DFT results

| crystal | symmetry | system | theory | remark | result |
|---|---|---|---|---|---|
| Mg at the Σ9 symmetric tilt grain boundary with [11̄0] tilt axis and (221) habit plane in fcc Ir | - | 0.89 nm² per solute atom | r²SCAN | not checked against measurements | free-surface segregation energy from a substitutional site in bulk Ir (negative if bound) (solute at its most stable site on either fracture surface) -1.25 eV |
| interstitial B at the Σ5 (310)[001] symmetric tilt grain boundary in fcc Cu | - | one B atom per 0.20 nm² of boundary, pulled along its normal at 0 K with the lateral lattice held, 40-site bicrystal 3.6 Å across at its narrowest with boundaries 12 Å apart, strain counted from the clean bicrystal's length, tension positive | PBEsol | not fully relaxed | normal stress (at 20.25% strain) 13.6 GPa; normal stress (at 21% strain) 13.9 GPa |
| bare Co(0001) | - | N atom (bonded to N and O, and to Co of the surface) of intact adsorbed N2O, coverage 1.19 per nm² | RPBE ΔSCF on r2SCAN+rVV10 geometries | not checked against measurements; at best metastable, as a reacted form is lower | core-level N 1s binding-energy shift (relative to N bonded to N and O in gaseous N2O, after adding the adsorbate-free surface's work function) -8.18 eV |
| amorphous SiO₂ on (001) β-Ga₂O₃ | - | O atom (bonded to 3 Ga at 1.84 to 1.96 Å; 5.1 Å into the β-Ga2O3 from the interface) in a stack | HSE06 | one small model of the interface | intrinsic-atomic-orbital (IAO) charge of O (ground state) -0.77 e |
| bare TiSi₂ (001) substrate (C54 phase) | - | intact adsorbed Hf(NEtMe)4, surface concentration Γ = 0.64 nm⁻² | r2SCAN on r2SCAN+rVV10 geometries | the thin slab distorts; the surface is metastable, as it has a lower form | work function with the adsorbate 3.01 eV |
| HfZrO4 | Pc | Sr on Hf's site, net spin 1 μB at charge -1 and 0 μB at charge -2 | HSE06 | one charge is never the lowest (negative U); the host also self-traps holes; from an extrapolated curve; such barriers missed their lab check, and real ones can be far lower | classical capture barrier from the configuration-coordinate curves (hole capture at charge -2) 0.01 eV; Marcus capture barrier (hole capture at charge -2) 0.03 eV |
| Ti | P6₃/mmc | free-standing [101̄0] nanowire (d = 0.78 nm), 14 atoms per period | RPBE on rescaled r2SCAN geometries | not checked against measurements; partly reconstructed from the ideal cut | excess energy over the bulk crystal (0 K) 0.985 eV/atom; excess energy per nominal surface area (0 K) 1.74 J/m² |
| amorphous InGaZnO4 with 6.9 OH per nm² | - | band of the Al-O stretch of O bonded to Al and two Zn (one mode per cell) at the reacting site after the step O-AlCl2* + H2O → O-AlCl(OH)* + HCl (earlier: AlCl3 monomer binds at O-H and loses Cl as HCl), 1.2 nm² cell | r2SCAN+rVV10 | one small patch, and a learned potential made the glass; the product may have lower forms | mean length of the stretching bonds 1.732 Å |
| wurtzite AlN | P63mc | Si on Al's site next to Ti on Al's site, charge +1, spin 1/2, about C1 symmetry, nucleus: Al with 4 N at 1.88 to 1.90 Å, 3.02 Å from the atom with the most spin | HSE06 | - | net spin on the atom (in its Voronoi cell) 0.004 electrons; net s spin on the atom (in its PAW sphere) 0.002 electrons; net p spin on the atom (in its PAW sphere) 0.001 electrons; net d spin on the atom (in its PAW sphere) 0.001 electrons |
| gas-phase dissociation CoCp(CO)(NMe3) → CoCp(CO) + NMe3 | - | - | ωB97M-V//ωB97X-D3(BJ) | not checked against measurements; the double hybrid and the other functionals disagree; a ground state's spin is unsure | bond dissociation energy at 0 K 0.66 eV |
| α-cristobalite SiO₂(101) surface with 4.9 single silanol groups per nm² | - | Ga atom (in C2H4Ga; bonded to 2 C, and to 2 O of the surface) of the adsorbed product of the step O-GaEt2* → O-Ga(CH2CH2)* + C2H6 (earlier: GaEt3 binds at O-H and loses Et as C2H6), surface concentration Γ = 0.61 nm⁻² | r2SCAN+rVV10 | the product may have lower forms | shortest bond length Ga-C 1.90 Å; longest bond length Ga-C 1.97 Å; shortest bond length Ga-O (to the surface) 1.79 Å; longest bond length Ga-O (to the surface) 2.10 Å; height above the adsorbate-free surface's top heavy atom 0.9 Å |
| Zn on Se's site in free-standing monolayer 2H-WSe2 | - | - | r2SCAN+rVV10 | a lower bound, as the guest's own compounds aren't counted; not checked against measurements | formation energy when neutral (W-rich, with Zn from hcp Zn) 2.89 eV; formation energy when neutral (Se-rich, with Zn from hcp Zn) 3.70 eV |